{"formula": "InGaZnO4 (amorphous, quench rate = 3 K/ps)", "case": "O atom (bonded to 2 In and 2 Ga at 1.91 to 2.22 Å), defect-free, melt-quenched sample 3", "xc": "HSE06 on r²SCAN geometries", "remark": "such values missed their lab check; a learned potential made the glass; the sign means little, as η is near 1", "¹⁷O NMR quadrupolar coupling parameter C_Q [MHz]": -3.14}